Calculated properties

When an As–O defect pair (As_Ga–O_As) in AsGa is calculated with HSE06 (remark: the host may rearrange around O_As(-1)), the pair binding energy (positive = bound) for (As_Ga–O_As) (q = -1) from As_Ga (q = 0) + O_As (q = -1) is 1.52 eV.

We ran r2SCAN+rVV10 with HSE06 band edges on antisite Zn on the Te sublattice (Zn_Te) in hexagonal TeZn (P63mc) and found that its trap level E_t − E_v (2+/+) is 0.64 eV, its trap depth E_c − E_t (2+/+) is 1.71 eV, its trap level E_t − E_v (+/0) is 0.69 eV, its trap depth E_c − E_t (+/0) is 1.66 eV, its trap level E_t − E_v (0/-) is 1.26 eV and its trap depth E_c − E_t (0/-) is 1.09 eV.